Formula; Space group; System; Method; Remark; Result
tetragonal silver iron sulfide; I-4, #82; -; AM05; doubtful: the gap is so narrow that the bands may be crossed or inverted; computed smallest direct gap 0.411 eV
LaNb2Ru3; P4/mmm; -; WC; -; density of states within about 0.4 eV of the Fermi level 0.687 states/eV per atom
orthorhombic V5Mo3; Cmmm, #65; -; r2SCAN+SOC; -; volume 14.1 Å³/atom
tetragonal RuIn3; P4_2/mnm, #136; +2.4% equibiaxial strain in (110), other strain components zero; DFT (PBEsol); -; "energy relative to the unstrained cell 16.44 meV/atom; mean in-plane stress, positive in tension 4.687 GPa"
tetragonal RhPd; I4_1/amd, #141; -; PET-OMat-S (machine-learned potential); -; lowest optical phonon at the zone centre (negative if imaginary) 147.6 cm⁻¹
AgCu2AsSe4; I-42m; -; hybrid DFT (HSE06); doubtful; computed smallest direct gap 0.383 eV
Sn3Se3S2Te; P1; -; rev-vdW-DF2; doubtful: it includes the strain energy of another functional's geometry; energy of formation -0.36 eV/atom
hexagonal Mn5Rh; P-62m, #189; -; DFT (PBEsol); -; lowest optical phonon at the zone centre (negative if imaginary) 178.7 cm⁻¹
La3Y2LuSb3Bi3; Cm; -; AM05; doubtful: it includes the strain energy of another functional's geometry; energy of mixing from LaYSbBi and LaLuSbBi in the R3m structure 0.805 meV/atom
orthorhombic MnPt5; Cmmm, #65; -; DFT (r2SCAN); -; volume 15.1 Å³/atom
Hf3NbC2Si2; P3m1; -; DFT (PBEsol); -; volume 14.7 Å³/atom
tetragonal Al4Sn2TeS; I-4, #82; -; DFT (PBEsol); doubtful; "mean electronic relative permittivity 14.03; long-wavelength refractive index (mean over directions) 3.745"
Nb5Ni; Cmmm; at 15 GPa; DFT (PBEsol); -; lowest optical phonon at the zone centre (negative if imaginary) 120.2 cm⁻¹
rhombohedral Ni2PtAg3Bi6; R-3, #148; +0.5% (0001) biaxial strain; AM05; -; density of states within about 0.4 eV of the Fermi level 0.413 states/eV per atom
rhombohedral TlInBi2S4; R-3m, #166; (1,1) superlattice; DFT (PBEsol); -; volume 25.5 Å³/atom
RbAlPH; P63mc; -; DFT (r2SCAN); -; mean electron mass 0.43 m_e
trigonal Sc3N2; P-3m1, #164; -; PET-OMat-S (machine-learned potential); -; "elastic constant C44 36.09 GPa; Poisson's ratio (Hill average) 0.263; longitudinal speed of sound in a polycrystal 7.405 km/s; transverse speed of sound in a polycrystal 4.202 km/s; elastic Debye temperature 573.5 K"
tetragonal LaY2TiO; P4/mmm, #123; in the LaY2ZrO lattice; DFT (r2SCAN); -; net moment 0.43 μB/atom
tetragonal calcium thioaluminate; P-42m, #111; -; MS2; doubtful; hole mass (harmonic mean over directions) 1.180 m_e
tetragonal CoNiCu2; I-4m2, #119; -; EAM (force field); -; lowest optical phonon at the zone centre (negative if imaginary) 192.2 cm⁻¹
Co2MnNiB2; Fmm2; +2.25% shear strain between [001] and [100]; AM05; -; "density of states within about 0.2 eV of the Fermi level 0.993 states/eV per atom; spin polarisation near the Fermi level -38.28 %; largest spin moment on one atom 2.443 μB"
tetragonal SrCa2NSb; P4/mmm, #123; -; PET-MAD-S 1.6+D3(BJ) (machine-learned potential); -; "shear modulus (Hill average) 48.20 GPa; Young's modulus (Hill average) 113.9 GPa; elastic constant C11 132.0 GPa; elastic constant C12 32.02 GPa; elastic constant C13 20.60 GPa; elastic constant C33 126.5 GPa"
orthorhombic GaAl2P2Sb; Imm2, #44; -; evGW0@r2SCAN; -; computed band gap 1.72 eV
rhombohedral Mg2Sc2Ag3; R-3m, #166; in the Mg2Sc2Pt3 lattice; HSE12; -; density of states within about 0.2 eV of the Fermi level 0.356 states/eV per atom
orthorhombic CaNiIn2; Cmcm, #63; -; DFT (PBEsol); -; volume 20.7 Å³/atom
Cs2RbRhCl6; Fm-3m; +1.5% shear strain between [110] and [001]; DFT (PBEsol); -; "energy relative to the unstrained cell 0.066 meV/atom; shear stress 0.047 GPa"
cubic InGa3N4; P-43m, #215; -; PET-OMAD-S (machine-learned potential); -; energy of formation -0.42 eV/atom
monoclinic calcium orthovanadate; C2/m, #12; -; DFT (PBEsol); -; volume 12.8 Å³/atom
orthorhombic Fe5Pt; Cmmm, #65; -; DFT (PBEsol); -; net moment 2.27 μB/atom
tetragonal InAlAsP; P-4m2, #115; -; DFT (PBEsol); doubtful; lattice thermal conductivity along the c axis at 300 K 12.53 W/(m K)
Pb2GeSi7; Imm2; -; DFT (PBEsol); -; "density of states within about 0.2 eV of the Fermi level 0.093 states/eV per atom; shear modulus (Hill average) 38.17 GPa; Young's modulus (Hill average) 96.87 GPa; Poisson's ratio (Hill average) 0.269; longitudinal speed of sound in a polycrystal 5.005 km/s; transverse speed of sound in a polycrystal 2.814 km/s"
rhombohedral SrAg2Al; R-3m, #166; -; DFT (r2SCAN); -; phonon-limited resistivity at 300 K 11.4 μΩ cm